First-principles data

the gas-phase abstraction Ru(cymene)(chd) + CH3 → Ru(cyclo[C(CH(CH2)(CH3))CHCHC(CH3)CHCH])(chd) + CH4, chd: 1,3-cyclohexadiene, cymene: p-cymene by transition-state theory with Eckart tunneling on PW6B95-D3(BJ)//ωB97X-D3(BJ) (remark: not checked against measurements) → log₁₀ of the rate coefficient in cm³ molecule⁻¹ s⁻¹ at 100 °C in the high-pressure limit -18.5, log₁₀ of the rate coefficient in cm³ molecule⁻¹ s⁻¹ at 200 °C in the high-pressure limit -17.6, log₁₀ of the rate coefficient in cm³ molecule⁻¹ s⁻¹ at 300 °C in the high-pressure limit -16.9, log₁₀ of the rate coefficient in cm³ molecule⁻¹ s⁻¹ at 400 °C in the high-pressure limit -16.3
protolysis reaction TiF4(g) + CH3C(O)OH(g) → Ti(CH3C(O)O)F3(g) + HF(g) by transition-state theory with Eckart tunneling on ωB97M-V//ωB97X-D3(BJ) (remark: this method missed its lab check on rates) → log₁₀ of the rate coefficient in cm³ molecule⁻¹ s⁻¹ at 100 °C in the high-pressure limit -17.1, log₁₀ of the rate coefficient in cm³ molecule⁻¹ s⁻¹ at 200 °C in the high-pressure limit -16.5, log₁₀ of the rate coefficient in cm³ molecule⁻¹ s⁻¹ at 300 °C in the high-pressure limit -16.0, log₁₀ of the rate coefficient in cm³ molecule⁻¹ s⁻¹ at 400 °C in the high-pressure limit -15.7
gas-phase ligand exchange PtH2(MeCp)(CH3) + BH3 → PtH3(MeCp) + BH2CH3 by transition-state theory with Eckart tunneling on ωB97M-V//ωB97X-D3(BJ) (remark: not checked against measurements) → log₁₀ of the rate coefficient in cm³ molecule⁻¹ s⁻¹ at 100 °C in the high-pressure limit -23.3, log₁₀ of the rate coefficient in cm³ molecule⁻¹ s⁻¹ at 200 °C in the high-pressure limit -21.2, log₁₀ of the rate coefficient in cm³ molecule⁻¹ s⁻¹ at 300 °C in the high-pressure limit -19.8, log₁₀ of the rate coefficient in cm³ molecule⁻¹ s⁻¹ at 400 °C in the high-pressure limit -18.8
bimolecular gas-phase exchange NiCl2 + GeH4 → NiHCl + GeH3Cl by transition-state theory with Eckart tunneling on PW6B95-D3(BJ)//ωB97X-D3(BJ) (remark: not checked against measurements) → log₁₀ of the rate coefficient in cm³ molecule⁻¹ s⁻¹ at 100 °C in the high-pressure limit -21.1, log₁₀ of the rate coefficient in cm³ molecule⁻¹ s⁻¹ at 200 °C in the high-pressure limit -19.1, log₁₀ of the rate coefficient in cm³ molecule⁻¹ s⁻¹ at 300 °C in the high-pressure limit -17.8, log₁₀ of the rate coefficient in cm³ molecule⁻¹ s⁻¹ at 400 °C in the high-pressure limit -16.8
silyl-transfer reaction VCl4 + SiHCl3 → V(SiCl3)Cl3 + HCl in the gas phase by transition-state theory with Eckart tunneling on PW6B95-D3(BJ)//ωB97X-D3(BJ) (remark: not checked against measurements; spin-contaminated) → log₁₀ of the rate coefficient in cm³ molecule⁻¹ s⁻¹ at 100 °C in the high-pressure limit -37.6, log₁₀ of the rate coefficient in cm³ molecule⁻¹ s⁻¹ at 200 °C in the high-pressure limit -32.6, log₁₀ of the rate coefficient in cm³ molecule⁻¹ s⁻¹ at 300 °C in the high-pressure limit -29.4, log₁₀ of the rate coefficient in cm³ molecule⁻¹ s⁻¹ at 400 °C in the high-pressure limit -27.0
gas-phase reaction MoO2(acac)2 + cyclo[NHSiH2NHSiH2] → MoO2(NHSiH2NHSiH2OC(CH3)(CHC(O)(CH3)))(acac), second reactant: a molecular model of a silazane ring of two Si; surface modeled: silicon nitride; acac: acetylacetonate by transition-state theory with Eckart tunneling on r²SCAN-D4//ωB97X-D3(BJ) (ωB97X-V for some structures) (remark: not checked against measurements; another of the model's groups binds in the highest saddle, which may lie too low; a structure keeps a stray imaginary mode; part of the path wasn't followed, so the barrier may be higher) → log₁₀ of the rate coefficient in cm³ molecule⁻¹ s⁻¹ at 100 °C in the high-pressure limit -20.0, log₁₀ of the rate coefficient in cm³ molecule⁻¹ s⁻¹ at 200 °C in the high-pressure limit -19.2, log₁₀ of the rate coefficient in cm³ molecule⁻¹ s⁻¹ at 300 °C in the high-pressure limit -18.7, log₁₀ of the rate coefficient in cm³ molecule⁻¹ s⁻¹ at 400 °C in the high-pressure limit -18.4
oxidative addition reaction PtCl2(CO)2 + HF → PtHCl2F(CO)2 in the gas phase by transition-state theory with Eckart tunneling on PBE0-D3(BJ)//ωB97X-D3(BJ) (remark: the same calculation in ωB97M-V missed its lab check on rates; a far lower saddle may exist; may be far slower at low pressure) → log₁₀ of the rate coefficient in cm³ molecule⁻¹ s⁻¹ at 100 °C in the high-pressure limit -53.9, log₁₀ of the rate coefficient in cm³ molecule⁻¹ s⁻¹ at 200 °C in the high-pressure limit -45.3, log₁₀ of the rate coefficient in cm³ molecule⁻¹ s⁻¹ at 300 °C in the high-pressure limit -39.5, log₁₀ of the rate coefficient in cm³ molecule⁻¹ s⁻¹ at 400 °C in the high-pressure limit -35.5
O + Hf(CH3O)4 → OH + Hf(CH3O)3(HCHO) (abstraction, gas phase) by transition-state theory with Eckart tunneling on ωB97M-V//ωB97X-D3(BJ) (remark: not checked against measurements; overstated, as the saddle lies below the reactants) → log₁₀ of the rate coefficient in cm³ molecule⁻¹ s⁻¹ at 100 °C in the high-pressure limit -10.0, log₁₀ of the rate coefficient in cm³ molecule⁻¹ s⁻¹ at 200 °C in the high-pressure limit -10.2, log₁₀ of the rate coefficient in cm³ molecule⁻¹ s⁻¹ at 300 °C in the high-pressure limit -10.3, log₁₀ of the rate coefficient in cm³ molecule⁻¹ s⁻¹ at 400 °C in the high-pressure limit -10.4
the gas-phase protolysis GeH4 + (CH3)3CNH2 → GeH3NHC(CH3)3 + H2 by transition-state theory with Eckart tunneling on ωB97M-V//ωB97X-D3(BJ) (remark: this method missed its lab check on rates) → log₁₀ of the rate coefficient in cm³ molecule⁻¹ s⁻¹ at 100 °C in the high-pressure limit -40.6, log₁₀ of the rate coefficient in cm³ molecule⁻¹ s⁻¹ at 200 °C in the high-pressure limit -34.9, log₁₀ of the rate coefficient in cm³ molecule⁻¹ s⁻¹ at 300 °C in the high-pressure limit -31.2, log₁₀ of the rate coefficient in cm³ molecule⁻¹ s⁻¹ at 400 °C in the high-pressure limit -28.5
gas-phase formation of MoCl2F4 and HF from MoClF5 and HCl by protonolysis by transition-state theory with Eckart tunneling on ωB97M-V//ωB97X-D3(BJ) (remark: this method missed its lab check on rates) → log₁₀ of the rate coefficient in cm³ molecule⁻¹ s⁻¹ at 100 °C in the high-pressure limit -26.3, log₁₀ of the rate coefficient in cm³ molecule⁻¹ s⁻¹ at 200 °C in the high-pressure limit -23.6, log₁₀ of the rate coefficient in cm³ molecule⁻¹ s⁻¹ at 300 °C in the high-pressure limit -21.7, log₁₀ of the rate coefficient in cm³ molecule⁻¹ s⁻¹ at 400 °C in the high-pressure limit -20.4
protolysis reaction Ga(CH3)3(g) + CH3CH(CH3)OH(g) → Ga(CH3CH(CH3)O)(CH3)2(g) + CH4(g) by transition-state theory with Eckart tunneling on PW6B95-D3(BJ)//ωB97X-D3(BJ) (remark: the same calculation in ωB97M-V missed its lab check on rates) → log₁₀ of the rate coefficient in cm³ molecule⁻¹ s⁻¹ at 100 °C in the high-pressure limit -19.7, log₁₀ of the rate coefficient in cm³ molecule⁻¹ s⁻¹ at 200 °C in the high-pressure limit -18.8, log₁₀ of the rate coefficient in cm³ molecule⁻¹ s⁻¹ at 300 °C in the high-pressure limit -18.2, log₁₀ of the rate coefficient in cm³ molecule⁻¹ s⁻¹ at 400 °C in the high-pressure limit -17.7
oxidative addition reaction Pt(CH3)2(CO) + CH3OH → PtH(CH3O)(CH3)2(CO) in the gas phase by transition-state theory with Eckart tunneling on PBE0-D3(BJ)//ωB97X-D3(BJ) (remark: the same calculation in ωB97M-V missed its lab check on rates; may be far slower at low pressure) → log₁₀ of the rate coefficient in cm³ molecule⁻¹ s⁻¹ at 100 °C in the high-pressure limit -29.5, log₁₀ of the rate coefficient in cm³ molecule⁻¹ s⁻¹ at 200 °C in the high-pressure limit -26.3, log₁₀ of the rate coefficient in cm³ molecule⁻¹ s⁻¹ at 300 °C in the high-pressure limit -24.2, log₁₀ of the rate coefficient in cm³ molecule⁻¹ s⁻¹ at 400 °C in the high-pressure limit -22.7
the gas-phase ligand exchange Ru(C2H5)Cp(CO)2 + SiH(CH3)3 → RuHCp(CO)2 + Si(CH2CH3)(CH3)3 by transition-state theory with Eckart tunneling on ωB97M-V//ωB97X-D3(BJ) (remark: not checked against measurements; part of the path wasn't followed, so the barrier may be higher) → log₁₀ of the rate coefficient in cm³ molecule⁻¹ s⁻¹ at 100 °C in the high-pressure limit -42.4, log₁₀ of the rate coefficient in cm³ molecule⁻¹ s⁻¹ at 200 °C in the high-pressure limit -36.8, log₁₀ of the rate coefficient in cm³ molecule⁻¹ s⁻¹ at 300 °C in the high-pressure limit -33.1, log₁₀ of the rate coefficient in cm³ molecule⁻¹ s⁻¹ at 400 °C in the high-pressure limit -30.4
the gas-phase reaction Hf(CH3O)3Cp + SiH(OSiH3)3 → HfH(CH3O)3 + Si(OSiH3)3(cyclo[CHCHCHCHCH]), second reactant: a molecular model of a hydride; surface modeled: silica by transition-state theory with Eckart tunneling on ωB97M-V//ωB97X-D3(BJ) (remark: not checked against measurements; another of the model's groups binds in the highest saddle, which may lie too low) → log₁₀ of the rate coefficient in cm³ molecule⁻¹ s⁻¹ at 100 °C in the high-pressure limit -31.8, log₁₀ of the rate coefficient in cm³ molecule⁻¹ s⁻¹ at 200 °C in the high-pressure limit -28.7, log₁₀ of the rate coefficient in cm³ molecule⁻¹ s⁻¹ at 300 °C in the high-pressure limit -26.7, log₁₀ of the rate coefficient in cm³ molecule⁻¹ s⁻¹ at 400 °C in the high-pressure limit -25.2